First-principles data

Within BEEF-vdW, Al3 Lu2 Pt1 in R-3m is found to have an electronic DOS in a window of about ±0.2 eV centered on the Fermi energy of 0.566 states/eV per atom.

alpha-VIr in Cmmm (-1.5% uniaxial deformation along [100]) was studied in r²SCAN, where its electronic DOS in a window of about ±0.2 eV centered on the Fermi energy equals 0.470 states/eV per atom, its mean Fermi velocity ⟨v_F⟩ equals 3.201 10⁵ m/s, its strain-induced change in total energy equals 3.190 meV/atom and its uniaxial normal stress (compression negative) equals -5.240 GPa.